IrCo5 (space group Cm), neutral V_Co center (site 2 of 5), 36 atoms per supercell by DFT (PBEsol) => mean outward NN displacement Δr around the defect -0.013 angstrom, largest displacement magnitude among host-lattice atoms 0.050 angstrom